DFT results

Q: What does DD-PBE0 on HSE06 geometries give for a pair made of Cl substituting for C and As substituting for Si (Cl_C–As_Si) in 4H-silicon carbide [P63mc, hexagonal] (4H polytype, charge -1, spin 1/2, on the hexagonal site of C and the hexagonal site of Si, about C1 symmetry, nucleus: C with 4 Si at 1.87 to 1.89 Å, 4.41 Å from the atom with the most spin)?
A: The isotropic ¹³C hyperfine coupling constant is 27.8 MHz, the dipolar part of the ¹³C hyperfine interaction, (A∥ − A_iso)/2 is 1.15 MHz and the net spin within the atom's Voronoi cell is 0.014 electrons.

Task: estimate the r2SCAN on HSE06 geometries result for S on C's site in C [Fd-3m] (charge -1, spin 1/2, about C2v symmetry, nucleus: C with 3 C at 1.52 to 1.53 Å and 1 S at 1.79 Å, 1.79 Å from the atom with the most spin, mean of 2 alike) (remark: probably depends on the cell's size; in a test radical the isotropic part was over 25% off the all-electron value).
Answer: isotropic ¹³C hyperfine coupling constant 159 MHz and dipolar part of the ¹³C hyperfine interaction, (A∥ − A_iso)/2 7.69 MHz